First-principles data

- Zr5Co4Zn [P4/mmm]: DFT (r2SCAN) net moment 0.00 μB per atom
- LiPdSr [P4/nmm, no. 129]: DFT (r2SCAN) absorption of a small sphere in water (400 to 700 nm) 27 μm²/μm³, absorption of a small sphere in water (700 to 1350 nm) 8.5 μm²/μm³
- CaCr2InO8 [I-4m2, no. 119]: hybrid DFT (HSE06) calculated least direct gap 2.01 eV
- La3HfAs4 [Cmmm]: r2SCAN+rVV10 resistivity times mean free path along worst axis 28.5 ×10⁻¹⁶ Ω m²
- As4Ga2SiZn [I-42m, no. 121]: DFT (r2SCAN) bulk modulus 75 GPa
- CeFe2H6 [P6/mmm]: DFT (r2SCAN) energy of formation -0.31 eV per atom
- Co3O16Te2Ti3 [Cm, no. 8]: hybrid DFT (HSE06) sizes of the largest moments within atomic spheres (Co) 2.60 μB
- MnNaO4 [P21/c, no. 14]: DFT (r2SCAN) nearest neighbours (Mn–O) 1.59 Å, nearest neighbours (Na–O) 2.34 Å
- Ag2GaTe3 [Cc]: r2SCAN+rVV10 volume 30.2 Å³ per atom
- Ge4PtRh3 [Pm, no. 6]: DFT (r2SCAN) nearest neighbours (Rh–Ge) 2.44 Å, nearest neighbours (Pt–Ge) 2.49 Å
- InRu2Zr [P4/mmm, no. 123]: DFT (r2SCAN) interband ε2 (3 eV) 23, interband ε2 (5 eV) 10
- quadruple perovskite SrCu3Fe4O12 [Im-3]: r2SCAN+U bulk modulus 198 GPa
- Ba3YSb2O9 [P-3m1]: DFT (r2SCAN) unscreened plasma energy of free electrons 2.12 eV, least unscreened plasma energy over polarisations 0.54 eV, lowest plasmon 1.21 eV, interband onset 1.93 eV, width of clear window above plasmon 0.73 eV, sunlight absorbed by an opaque piece 80 %
- K3Rb2S6U [C2/m, no. 12]: r2SCAN+rVV10 site moments (U) -0.20 μB
- Ba2Co2F11Y [P32, no. 145]: hybrid DFT (HSE06) sizes of the largest moments within atomic spheres (Co) 2.62 μB
- Bi2O4Pd [I4cm, no. 108]: DFT (r2SCAN) states at Fermi level with spin-orbit coupling 0.15 per eV per atom